Simulation summary

compound	theory	remark	result
monoclinic BiVO₄(010) with a cubic LaAlO₃(100) overlayer	r2SCAN+rVV10	-	W_sep 1.66 J m-2; shortest distance across the interface 2.10 angstrom; interface dipole barrier -1.42 eV
Fm-3m ScSe(100) on I4/mmm HfH2(101)	r2SCAN+rVV10	-	W_sep 1.11 J m-2; shortest distance across the interface 2.25 angstrom; contact potential difference Φ(film) − Φ(substrate) -0.74 eV
rhombohedral La₄Ti₃O₁₂(101̄4) with a tetragonal SnO(001) overlayer	r2SCAN+rVV10	-	W_sep 0.48 J m-2; shortest distance across the interface 2.18 angstrom; interface dipole barrier 0.96 eV
cubic In₂O₃(110) with a cubic PdGa(110) overlayer	r2SCAN+rVV10	this method failed a lab check: work of separation	W_sep 2.02 J m-2
Ni(001) coating on MoN(101̄1) (δ-MoN structure)	r2SCAN+rVV10	-	W_sep 3.82 J m-2; W_ad (capped at 2γ_metal) 3.82 J m-2; contact angle 72 °; metal–substrate distance 1.64 angstrom
Cd(0001) coating on B-terminated W₂B(001) (CuAl2 structure)	r2SCAN+rVV10	-	W_sep 1.86 J m-2; contact angle 0 °; metal–substrate distance 1.83 angstrom
cubic HoNiSb(110) with an orthorhombic LaYO₃(001) overlayer	r2SCAN+rVV10	-	W_sep 2.05 J m-2; shortest distance across the interface 1.95 angstrom; interface dipole barrier -2.21 eV
rhombohedral CaCO₃(0001) with a cubic Cu₃Au(111) overlayer	r2SCAN+rVV10	this method failed a lab check: work of separation	W_sep 0.59 J m-2
Ia-3 Sc2O3(100) on Cmcm InI(010)	r2SCAN+rVV10	-	W_sep 1.12 J m-2; shortest distance across the interface 2.17 angstrom; interface dipole barrier -1.89 eV
cubic SrSe(100) with a tetragonal AlInAs₂(100) [zincblende (110)] overlayer	r2SCAN+rVV10	-	W_sep 0.38 J m-2; shortest distance across the interface 2.79 angstrom; interface dipole barrier 1.11 eV
SnSe(100) (Pnma) with a cubic BP(110) overlayer	r2SCAN+rVV10	-	W_sep 0.74 J m-2; shortest distance across the interface 2.07 angstrom; interface dipole barrier 0.99 eV
Re(0001) coating on Si-terminated W₅Si₃(110) (W5Si3 structure)	r2SCAN+rVV10	-	W_sep 4.35 J m-2; W_ad (capped at 2γ_metal) 4.35 J m-2; contact angle 69 °; metal–substrate distance 1.75 angstrom